Na3OCl (space group Pm-3m), S substituting for Cl, 1 in 8; PBEsol; substitution energy E<sub>sub</sub> 2.49 eV
trigonal HfZrCN (space group P3m1, trigonal), Se replacing N (Se<sub>N</sub>), site fraction 1/9; LDA; substitution energy E<sub>sub</sub> 4.00 eV
rhombohedral BeGeAs<sub>2</sub> (space group R3m, rhombohedral), Si replacing Ge (Si<sub>Ge</sub>), site fraction 1/7; PBEsol; substitution energy E<sub>sub</sub> -0.14 eV
orthorhombic SrPdPtAs<sub>2</sub> (space group Cmme, orthorhombic), Co replacing Pt (Co<sub>Pt</sub>), site fraction 1/6; SCAN (remark: doubtful: it includes the strain energy of another functional's geometry); substitution energy E<sub>sub</sub> 1.12 eV
rhombohedral scandium aluminate (ScAlO<sub>3</sub>) (space group R32, rhombohedral), N replacing O (N<sub>O</sub>) (next to 2 Al and 2 Sc), site fraction 1/24; r2SCAN (remark: doubtful: it includes the strain energy of another functional's geometry); substitution energy E<sub>sub</sub> 5.71 eV
o-zirconium ruthenium phosphide, S replacing P (S<sub>P</sub>), site fraction 1/8; PET-MAD-S 1.6 (machine-learned potential); substitution energy E<sub>sub</sub> 0.66 eV
monoclinic niobium ditelluride (space group C2/m, monoclinic), In replacing Nb (In<sub>Nb</sub>) (site 1 of 2), site fraction 1/9; r2SCAN+D3(BJ); substitution energy E<sub>sub</sub> 2.38 eV
tetragonal Y<sub>2</sub>PCl<sub>3</sub> (space group P4/mmm, tetragonal), S replacing P (S<sub>P</sub>), site fraction 1/4; PET-OMat-S (machine-learned potential); substitution energy E<sub>sub</sub> -1.92 eV
rhombohedral MgScAlO<sub>4</sub> (space group R3m, rhombohedral), Pb replacing Al (Pb<sub>Al</sub>), site fraction 1/4; r2SCAN (remark: doubtful: it includes the strain energy of another functional's geometry); substitution energy E<sub>sub</sub> 8.01 eV
hexagonal NbW<sub>2</sub>MoSe<sub>8</sub> (space group P-6m2, hexagonal), Br replacing Se (Br<sub>Se</sub>) (site 3 of 4), site fraction 1/24; SevenNet-0 (machine-learned potential) (remark: doubtful: it includes the strain energy of another functional's geometry); substitution energy E<sub>sub</sub> 0.84 eV
cubic Laves phase HfFe<sub>2</sub>, Cu replacing Fe (Cu<sub>Fe</sub>), site fraction 1/16; MACE-MPA-0 (machine-learned potential); substitution energy E<sub>sub</sub> 0.77 eV
tetragonal MgZn<sub>2</sub>O<sub>3</sub> (space group I-4m2, tetragonal), Al replacing Mg (Al<sub>Mg</sub>), 1-in-5 doping, with -2.4% equibiaxial strain parallel to (001); PBE (remark: doubtful: it includes the strain energy of another functional's geometry); substitution energy E<sub>sub</sub> -0.76 eV
famatinite Cu<sub>3</sub>SbS<sub>4</sub> (space group I-42m, tetragonal), W replacing Sb (W<sub>Sb</sub>), site fraction 1/4; BLYP (remark: doubtful: it includes the strain energy of another functional's geometry); substitution energy E<sub>sub</sub> -1.42 eV
NaZnAs (space group P4/nmm), Ga substituting for Zn, 1 in 8; r2SCAN (remark: doubtful); substitution energy E<sub>sub</sub> 0.81 eV
monoclinic RbNaH<sub>2</sub>O<sub>2</sub> (space group Pm, monoclinic), Cs replacing Rb (Cs<sub>Rb</sub>), site fraction 1/6; PBE+D3 (remark: doubtful: it includes the strain energy of another functional's geometry); substitution energy E<sub>sub</sub> 0.12 eV
zinc-blende AlAs (space group F-43m), Mg substituting for Al, 1 in 16; LAK (remark: doubtful: it includes the strain energy of another functional's geometry); substitution energy E<sub>sub</sub> 1.05 eV
WMoTe4 (space group Pm), Sb substituting for Te (site 4 of 8), 1 in 16; PBE (remark: doubtful: it includes the strain energy of another functional's geometry); substitution energy E<sub>sub</sub> 0.77 eV
ε-HfH2 (space group I4/mmm), W substituting for Hf, 1 in 16; PET-OMat-S (machine-learned potential); substitution energy E<sub>sub</sub> 2.66 eV
sphalerite (zinc sulfide), Sb replacing S (Sb<sub>S</sub>), site fraction 1/16; PBE (remark: doubtful: it includes the strain energy of another functional's geometry); substitution energy E<sub>sub</sub> 3.53 eV
hexagonal Ti<sub>3</sub>C<sub>2</sub>Si (space group P6<sub>3</sub>/mmc, hexagonal), O replacing C (O<sub>C</sub>), site fraction 1/16; MACE-MPA-0 (machine-learned potential); substitution energy E<sub>sub</sub> -3.46 eV
trigonal SnSSe (space group P3m1, trigonal), Cl replacing Se (Cl<sub>Se</sub>), 1-in-9 doping, with -1.2% equibiaxial strain parallel to (0001); LDA (remark: doubtful: it includes the strain energy of another functional's geometry); substitution energy E<sub>sub</sub> -1.05 eV
orthorhombic InGa<sub>3</sub>Al<sub>2</sub>P<sub>6</sub> (space group Pmm2, orthorhombic), Pb replacing Al (Pb<sub>Al</sub>), site fraction 1/4; MACE-MPA-0 (machine-learned potential); substitution energy E<sub>sub</sub> 2.35 eV
triclinic ordered Ge<sub>0.4</sub>Si<sub>0.6</sub> (space group P-1, triclinic), Sb replacing Ge (Sb<sub>Ge</sub>) (next to 2 Ge and 2 Si), site fraction 1/16; PET-MAD-S 1.6 (machine-learned potential); substitution energy E<sub>sub</sub> 0.68 eV
PtNiAl3 (space group Cm), Zn substituting for Al (next to 6 Al, 2 Ni and 3 Pt), under -0.5% of biaxial strain in the (11-20) plane, 1 in 18; PBEsol; substitution energy E<sub>sub</sub> 0.87 eV
PbSn<sub>3</sub>O<sub>4</sub>, Cu replacing Pb (Cu<sub>Pb</sub>) in a sheet, site fraction 1/4; revPBE+D3 (remark: doubtful: it includes the strain energy of another functional's geometry); substitution energy E<sub>sub</sub> 1.59 eV
β-indium monoselenide, S replacing Se (S<sub>Se</sub>), site fraction 1/16; LDA (remark: doubtful: it includes the strain energy of another functional's geometry); substitution energy E<sub>sub</sub> -0.25 eV
orthorhombic AgAl<sub>3</sub> (space group Cmmm, orthorhombic), Pb replacing Al (Pb<sub>Al</sub>) (next to 4 Ag and 8 Al), site fraction 1/24; BLYP (remark: doubtful: it includes the strain energy of another functional's geometry); substitution energy E<sub>sub</sub> 1.35 eV
orthorhombic ZrSSe (space group Imma, orthorhombic), P replacing Se (P<sub>Se</sub>), site fraction 1/8; r2SCAN; substitution energy E<sub>sub</sub> 2.37 eV
rhombohedral La<sub>2</sub>NP (space group R-3m, rhombohedral), Ca replacing La (Ca<sub>La</sub>), site fraction 1/14; LDA (remark: doubtful: it includes the strain energy of another functional's geometry); substitution energy E<sub>sub</sub> 1.21 eV
MgZn3O4 (space group P3m1), Cu substituting for Mg, 1 in 4; r2SCAN; substitution energy E<sub>sub</sub> 5.10 eV
tetragonal ordered AlAs<sub>0.5</sub>Sb<sub>0.5</sub> (space group P-4m2, tetragonal), S replacing As (S<sub>As</sub>), site fraction 1/8; PBEsol; substitution energy E<sub>sub</sub> 0.19 eV
Sn3GeO8 (space group Immm), F substituting for O (site 1 of 3), 1 in 16; SevenNet-l3i5 (machine-learned potential); substitution energy E<sub>sub</sub> -0.37 eV